DFT results

With r2SCAN+rVV10 with HSE06 band edges, we obtain for Gd3BiO3(100)/KMgF3(100) (remark: 4f levels left out) a valence offset (film less substrate) of 7.86 eV and a conduction offset (film less substrate) of -1.31 eV.
Calculations on the 2D heterostructure GeI2/In2Se3-up with r2SCAN+rVV10 with HSE06 band edges (remark: this method failed a lab check: barrier for holes) yield a hole barrier from the lower sheet into the upper of -0.571 eV.
With r2SCAN+rVV10, we obtain for Imm2 Cu2GeTe3(010) on I4/mmm SrO2(001) (remark: this method failed a lab check: work of separation) a work of separation of 0.301 J/m².
Calculations on Th(110) covered by Ti3Al(0001) with r2SCAN+rVV10 yield a work of separation of 2.78 J/m², a shortest distance across of 2.64 Å and a contact potential of 1.18 eV.